{"compound": "MoCl5 on Ir(111) bearing a (2×2) quarter layer of O at fcc sites", "system": "not dissociated, surface concentration 0.98E14 cm-2", "method": "r2SCAN+rVV10", "remark": "at best metastable, as a reacted form is lower in r2SCAN+rVV10; a bond of the surface opens", "shortest bond from adsorbate Cl to surface Ir [Å]": 2.36, "shortest bond from adsorbate Mo to surface O [Å]": 1.76, "maximum adsorption-induced Mo–Cl bond length change [Å]": 0.362}